Calculated properties

DFT-r2SCAN run on LuRe6Sn6 [P6/mmm] (remark: doubtful: it includes the strain energy of another functional's geometry) finished: ΔH_f = 0.24 eV/atom
MACE-MPA-0+D3(BJ) (machine-learned potential) run on CdAl2SnO6 [P-3m1] finished: ΔH_f = -2.24 eV/atom
DFT-r2SCAN run on cubic ordered Sn0.125Si0.375Ge0.5 [P-43m, cubic] finished: ΔH_f = 0.07 eV/atom
DFT-PBEsol run on monoclinic Hf2O8SiZr [Pm, monoclinic] finished: ΔH_f = -3.25 eV/atom
DFT-PBE run on cubic Al13Co4Si4 [F-43m, cubic] finished: ΔH_f = -0.22 eV/atom
DFT (LDA) run on orthorhombic AgBiO2 [Pmc21, orthorhombic] (remark: doubtful: it relaxed to a cell whose proportions differ from the given one's by over 8%) finished: ΔH_f = -0.70 eV/atom
DFT-PBE run on orthorhombic CoGePtSi [Pmc21, orthorhombic] finished: ΔH_f = -0.48 eV/atom
DFT (LDA) run on orthorhombic GeMo2Si7Ta2 [Imm2, orthorhombic] (remark: doubtful: it includes the strain energy of another functional's geometry) finished: ΔH_f = -0.47 eV/atom
BLYP run on hexagonal CoFe [P-6m2, hexagonal] finished: ΔH_f = 0.18 eV/atom
DFT (LDA) run on cubic perovskite AlLaO3 (remark: doubtful: it includes the strain energy of another functional's geometry) finished: ΔH_f = -3.66 eV/atom [experiment: AlLaO3 (perovskite, R-3c): formation enthalpy -1801.6 kJ/mol (298 K)]
MACE-MPA-0 (machine-learned potential) run on tetragonal CaNb2O6Pb [P4/mmm, tetragonal] finished: ΔH_f = -2.46 eV/atom
PBE+D3 run on orthorhombic ordered Cd0.8Hg0.2Te [Imm2, orthorhombic] finished: ΔH_f = -0.34 eV/atom